{"compound": "TaMoC2", "space_group": "P-6m2", "system": "+6.75% shear strain between [0001] and [11-20]", "method": "r2SCAN", "mean nearest-neighbor separation [Å]": 2.165, "shortest Ta–X distance (X in the first shell) [Å]": 2.193, "first-shell Ta bond distance (max.) [Å]": 2.367}